DFT results

[r2SCAN meta-GGA] amorphous InGaZnO4, O atom (neighbours Zn at 2.06 Å (which has 4 O), In at 2.11 Å (5 O), In at 2.15 Å (5 O), In at 2.24 Å (6 O); 2.32 Å from the defect) at an O vacancy (charge +2; the missing O was bonded to 2 In, 1 Ga and 1 Zn; nearest metals In at 2.3 Å, In at 2.3 Å, Zn at 2.5 Å, Ga at 2.9 Å and Ga at 3.2 Å) (remark: not checked against measurements; a learned potential made the glass; without the cell's charged background, about 0.2 eV higher per unit of positive charge; with the core hole its sign may differ): initial-state contribution to the O 1s binding energy shift from the average over O atoms in the defect-free film = 1.08 eV, initial-state oxygen 1s core-electron binding energy minus that of the same atom without the defect = 0.81 eV
[r2SCAN meta-GGA] amorphous In-Ga-Zn oxide (In:Ga:Zn = 3:2:1), O atom (bonded to 2 In, 1 Ga and 1 Zn; 3.90 Å from the defect) at an O vacancy (charge +2; the missing O was bonded to 3 In and 1 Ga; nearest metals In at 2.1 Å, In at 2.5 Å, In at 2.5 Å, Ga at 2.8 Å and Ga at 3.7 Å) (remark: not checked against measurements; a learned potential made the glass; without the cell's charged background, about 0.2 eV higher per unit of positive charge; with the core hole its sign may differ): initial-state contribution to the O 1s binding energy shift from the average over O atoms in the defect-free film = 0.19 eV, initial-state oxygen 1s core-electron binding energy minus that of the same atom without the defect = -0.19 eV
[r2SCAN meta-GGA] amorphous InGaZnO_x (In/Ga/Zn molar ratio 1/4/1), O atom (bonded to 2 In and 2 Ga; 4.00 Å from the defect) at interstitial H (charge -1; as a hydroxyl; nearest metals Ga at 2.4 Å, Ga at 2.4 Å, Ga at 2.4 Å, Ga at 2.5 Å and Ga at 2.8 Å) (remark: not checked against measurements; a learned potential made the glass; it may ionize in a larger cell; metals trap two of the electrons, and in HSE06 such forms are almost never as stable as charge +1; without the cell's charged background, about 0.2 eV higher per unit of positive charge; with the core hole its sign may differ): initial-state contribution to the O 1s binding energy shift from the average over O atoms in the defect-free film = 0.70 eV, initial-state oxygen 1s core-electron binding energy minus that of the same atom without the defect = 0.13 eV
[r2SCAN meta-GGA] amorphous InGaZnO_x (In/Ga/Zn molar ratio 4/1/1), O atom (bonded to 3 In and 1 Zn; 2.57 Å from the defect) at interstitial H (charge -1; as H on metal; nearest metals In at 1.8 Å, In at 2.0 Å, In at 2.9 Å, In at 3.0 Å and Ga at 3.0 Å) (remark: not checked against measurements; a learned potential made the glass; usually not the lowest form at this charge; without the cell's charged background, about 0.2 eV higher per unit of positive charge; with the core hole its sign may differ): initial-state contribution to the O 1s binding energy shift from the average over O atoms in the defect-free film = -0.15 eV, initial-state oxygen 1s core-electron binding energy minus that of the same atom without the defect = -0.08 eV
[r2SCAN meta-GGA] amorphous InGaZnO_x (In/Ga/Zn molar ratio 1/3/2), O atom (bonded to 2 Ga and 1 Zn; 3.25 Å from the defect) at interstitial H (charge -1; as a hydroxyl; nearest metals Ga at 2.4 Å, Ga at 2.5 Å, Zn at 2.6 Å, Zn at 2.7 Å and In at 2.8 Å) (remark: not checked against measurements; a learned potential made the glass; metals trap two of the electrons, and in HSE06 such forms are almost never as stable as charge +1; without the cell's charged background, about 0.2 eV higher per unit of positive charge; with the core hole its sign may differ): initial-state contribution to the O 1s binding energy shift from the average over O atoms in the defect-free film = 0.22 eV, initial-state oxygen 1s core-electron binding energy minus that of the same atom without the defect = 0.05 eV
[r2SCAN meta-GGA] a-InGaO (In:Ga = 1:1), O atom (bonded to 2 In and 2 Ga; 3.63 Å from the defect) at interstitial H (charge +1; as a hydroxyl; nearest metals Ga at 2.4 Å, Ga at 2.5 Å, In at 2.5 Å, In at 2.6 Å and Ga at 3.1 Å) (remark: not checked against measurements; a learned potential made the glass; without the cell's charged background, about 0.2 eV higher per unit of positive charge; with the core hole its sign may differ): initial-state contribution to the O 1s binding energy shift from the average over O atoms in the defect-free film = -0.17 eV, initial-state oxygen 1s core-electron binding energy minus that of the same atom without the defect = 0.04 eV
[r2SCAN meta-GGA] a-InZnO (In:Zn = 1:1), O atom (bonded to 3 In and 1 Zn; 3.21 Å from the defect) at an O vacancy (charge +2; the missing O was bonded to 4 In; nearest metals In at 2.1 Å, In at 2.3 Å, In at 2.3 Å, In at 2.6 Å and Zn at 3.0 Å) (remark: not checked against measurements; a learned potential made the glass; without the cell's charged background, about 0.2 eV higher per unit of positive charge; with the core hole its sign may differ): initial-state contribution to the O 1s binding energy shift from the average over O atoms in the defect-free film = 0.19 eV, initial-state oxygen 1s core-electron binding energy minus that of the same atom without the defect = -0.30 eV
[r2SCAN meta-GGA] a-InZnO (In:Zn = 1:5), O atom (bonded to 4 Zn; 2.79 Å from the defect) at an O vacancy holding one H (charge -1; as H on metal; the missing O was bonded to 4 Zn; nearest metals Zn at 1.8 Å, Zn at 1.9 Å, Zn at 2.2 Å, Zn at 2.8 Å and Zn at 3.4 Å) (remark: not checked against measurements; a learned potential made the glass; it may ionize in a larger cell; metals trap two of the electrons, and in HSE06 such forms are almost never as stable as charge +1; without the cell's charged background, about 0.2 eV higher per unit of positive charge; with the core hole its sign may differ): initial-state contribution to the O 1s binding energy shift from the average over O atoms in the defect-free film = 0.32 eV, initial-state oxygen 1s core-electron binding energy minus that of the same atom without the defect = 0.20 eV
[r2SCAN meta-GGA] a-InGaO (In:Ga = 3:1), O atom (bonded to 1 In and 2 Ga; 3.42 Å from the defect) at an O vacancy (charge +2; the missing O was bonded to 2 In and 1 Ga; nearest metals In at 2.4 Å, In at 2.5 Å, Ga at 3.0 Å, In at 3.2 Å and Ga at 3.4 Å) (remark: not checked against measurements; a learned potential made the glass; without the cell's charged background, about 0.2 eV higher per unit of positive charge; with the core hole its sign may differ): initial-state contribution to the O 1s binding energy shift from the average over O atoms in the defect-free film = 0.32 eV, initial-state oxygen 1s core-electron binding energy minus that of the same atom without the defect = 0.20 eV
[r2SCAN meta-GGA] amorphous In-Ga-Zn oxide (In:Ga:Zn = 5:1:6), O vacancy holding two H (charge +2) (remark: not checked against measurements; a learned potential made the glass; without the cell's charged background, about 0.2 eV higher per unit of positive charge; with the core hole its sign may differ; some sites include a lasting rearrangement of the glass): initial-state ΔE_B(O 1s) (mean for non-hydroxyl O within 4 Å of the defect, referenced to the same atoms in the defect-free cell, averaged over 4 sites) = 0.12 eV, minimum over 4 defect sites of the mean initial-state O 1s core-level binding-energy shift of non-hydroxyl O atoms within 4 Å of the defect, relative to the same atoms without the defect = 0.00 eV, initial-state chemical shift of the O 1s binding energy (average for O up to 4 Å from the defect, OH groups excluded, relative to their own defect-free values, upper end of the range over 4 sites) = 0.21 eV
[r2SCAN meta-GGA] amorphous InGaZnO_x (In/Ga/Zn molar ratio 2/1/1), O atom (bonded to 1 In and 2 Ga; 2.89 Å from the defect) at an O vacancy (charge +2; the missing O was bonded to 3 In and 1 Zn; nearest metals In at 2.2 Å, In at 2.2 Å, In at 2.4 Å, Zn at 2.9 Å and In at 3.6 Å) (remark: not checked against measurements; a learned potential made the glass; includes a lasting rearrangement of the glass; without the cell's charged background, about 0.2 eV higher per unit of positive charge; with the core hole its sign may differ): initial-state contribution to the O 1s binding energy shift from the average over O atoms in the defect-free film = 0.43 eV, initial-state oxygen 1s core-electron binding energy minus that of the same atom without the defect = 0.54 eV
[r2SCAN meta-GGA] amorphous InGaZnO_x (In/Ga/Zn molar ratio 2/1/3), O atom (bonded to 2 In and 1 Zn; to 3 In and 1 Zn without the defect; 3.04 Å from the defect) at an O vacancy holding one H (charge +1; as H on metal; the missing O was bonded to 1 In and 2 Zn; nearest metals Zn at 2.0 Å, Zn at 2.2 Å, In at 2.5 Å, Zn at 3.0 Å and In at 3.1 Å) (remark: not checked against measurements; a learned potential made the glass; without the cell's charged background, about 0.2 eV higher per unit of positive charge; with the core hole its sign may differ): initial-state contribution to the O 1s binding energy shift from the average over O atoms in the defect-free film = 0.31 eV, initial-state oxygen 1s core-electron binding energy minus that of the same atom without the defect = 0.08 eV
[r2SCAN meta-GGA] amorphous InGaZnO_x (In/Ga/Zn molar ratio 1/1/2), O atom (bonded to 1 In and 3 Zn; 3.20 Å from the defect) at interstitial H (charge -1; as a hydroxyl; nearest metals Zn at 2.5 Å, Zn at 2.6 Å, Ga at 2.9 Å, In at 3.4 Å and Ga at 3.5 Å) (remark: not checked against measurements; a learned potential made the glass; metals trap two of the electrons, and in HSE06 such forms are almost never as stable as charge +1; without the cell's charged background, about 0.2 eV higher per unit of positive charge; with the core hole its sign may differ): initial-state contribution to the O 1s binding energy shift from the average over O atoms in the defect-free film = 0.14 eV, initial-state oxygen 1s core-electron binding energy minus that of the same atom without the defect = -0.20 eV
[r2SCAN meta-GGA] amorphous In2O3, O atom (neighbours In at 2.07 Å (which has 5 O), In at 2.23 Å (5 O), In at 2.23 Å (5 O), In at 2.45 Å (6 O); 2.59 Å from the defect) at interstitial H (charge -1; as H on metal; nearest metals In at 1.8 Å, In at 1.9 Å, In at 2.8 Å, In at 2.9 Å and In at 3.5 Å) (remark: not checked against measurements; a learned potential made the glass; usually not the lowest form at this charge; without the cell's charged background, about 0.2 eV higher per unit of positive charge; with the core hole its sign may differ): initial-state contribution to the O 1s binding energy shift from the average over O atoms in the defect-free film = -0.21 eV, initial-state oxygen 1s core-electron binding energy minus that of the same atom without the defect = -0.65 eV
[r2SCAN meta-GGA] amorphous InGaZnO_x (In/Ga/Zn molar ratio 1/2/1), O atom (bonded to 1 In, 2 Ga and 1 Zn; 3.04 Å from the defect) at interstitial H (charge +1; as a hydroxyl; nearest metals Ga at 2.4 Å, Ga at 2.4 Å, Zn at 2.4 Å, Ga at 2.7 Å and Zn at 2.9 Å) (remark: not checked against measurements; a learned potential made the glass; without the cell's charged background, about 0.2 eV higher per unit of positive charge; with the core hole its sign may differ): initial-state contribution to the O 1s binding energy shift from the average over O atoms in the defect-free film = 0.61 eV, initial-state oxygen 1s core-electron binding energy minus that of the same atom without the defect = 0.46 eV
[r2SCAN meta-GGA] amorphous InGaZnO_x (In/Ga/Zn molar ratio 4/2/3), O atom (bonded to 2 In and 1 Zn; 2.88 Å from the defect) at interstitial H (charge -1; as a hydroxyl; nearest metals Ga at 2.4 Å, Zn at 2.5 Å, Ga at 2.8 Å, Ga at 2.9 Å and In at 3.0 Å) (remark: not checked against measurements; a learned potential made the glass; it may ionize in a larger cell; metals trap two of the electrons, and in HSE06 such forms are almost never as stable as charge +1; includes a lasting rearrangement of the glass; without the cell's charged background, about 0.2 eV higher per unit of positive charge; with the core hole its sign may differ): initial-state contribution to the O 1s binding energy shift from the average over O atoms in the defect-free film = -0.20 eV, initial-state oxygen 1s core-electron binding energy minus that of the same atom without the defect = -0.30 eV